Ag2ZnTiS4 [I-4] | r2SCAN | electronic permittivity: 7.63
thallium tricyanomethanide [#2] | r2SCAN | electronic permittivity: 3.04 | lowest optical vibration at Γ: 19 cm⁻¹ | highest vibration at Γ, with the longitudinal shift: 2289 cm⁻¹
Na3VO4 [Pmn21] | r2SCAN | electronic permittivity: 2.55 | lowest optical vibration at Γ: 90 cm⁻¹ | highest vibration at Γ, with the longitudinal shift: 904 cm⁻¹
HfSeS2 [#11] | r2SCAN | electronic permittivity: 7.34